{"formula": "amorphous InGaZnO4 of low density (5.24 g/cm³)", "case": "Ga atom (bonded to 4 O at 1.82 to 1.86 Å), defect-free, quenched sample 7", "xc": "LAK on r2SCAN geometries", "remark": "such values missed their lab check; a learned potential made the glass", "quadrupole coupling C_Q of ⁷¹Ga [MHz]": -13.7}
{"formula": "amorphous indium-gallium oxide (1:2 In:Ga)", "case": "Ga atom (bonded to 4 O at 1.82 to 1.92 Å) (the higher in coupling of 2 such), defect-free, quenched sample 2", "xc": "r2SCAN with semicore states", "remark": "such values missed their lab check; a learned potential made the glass", "quadrupole coupling C_Q of ⁷¹Ga [MHz]": 22.1}
{"formula": "amorphous Ga2O3", "case": "Ga atom (bonded to 5 O; 2.66 Å from the defect) at interstitial H (charge -1; as a hydroxyl; nearest metals Ga at 2.2 Å, Ga at 2.7 Å, Ga at 3.0 Å, Ga at 3.2 Å and Ga at 3.3 Å)", "xc": "LAK on r2SCAN geometries", "remark": "such values missed their lab check; a learned potential made the glass; metals trap two of the electrons, and in HSE06 such forms are almost never as stable as charge +1; includes a lasting rearrangement of the glass", "quadrupole coupling C_Q of ⁷¹Ga [MHz]": 17.1}
{"formula": "amorphous indium-gallium oxide (3:1 In:Ga)", "case": "Ga atom (bonded to 5 O; 2.66 Å from the defect) at an O vacancy holding two H (charge +2; as one H on metal and a hydroxyl; the missing O was bonded to 1 In and 2 Ga; nearest metals In at 1.8 Å, Ga at 1.8 Å, Ga at 2.7 Å, Ga at 2.9 Å and Ga at 3.5 Å)", "xc": "HSE06 on r2SCAN geometries", "remark": "such values missed their lab check; a learned potential made the glass", "quadrupole coupling C_Q of ⁷¹Ga [MHz]": 14.5}
{"formula": "a-InGaZnO (In:Ga:Zn = 2:3:1)", "case": "Ga atom (bonded to 6 O; to 5 O without the defect; 2.44 Å from the defect) at interstitial H (charge -1; as a hydroxyl; nearest metals Ga at 2.3 Å, Ga at 2.4 Å, Ga at 2.5 Å, In at 2.5 Å and In at 2.8 Å)", "xc": "LAK on r2SCAN geometries", "remark": "such values missed their lab check; a learned potential made the glass; it may ionize in a larger cell; metals trap two of the electrons, and in HSE06 such forms are almost never as stable as charge +1", "quadrupole coupling C_Q of ⁷¹Ga [MHz]": 12.8}
{"formula": "a-InGaZnO (In:Ga:Zn = 3:2:1)", "case": "Ga atom (bonded to 5 O; to 6 O without the defect; 2.32 Å from the defect) at an O vacancy (charge +2; the missing O was bonded to 2 In and 2 Ga; nearest metals In at 2.2 Å, Ga at 2.2 Å, Ga at 2.3 Å, In at 2.4 Å and In at 3.0 Å)", "xc": "r2SCAN meta-GGA", "remark": "such values missed their lab check; a learned potential made the glass; includes a lasting rearrangement of the glass", "quadrupole coupling C_Q of ⁷¹Ga [MHz]": -3.8, "field-gradient asymmetry η": 0.78}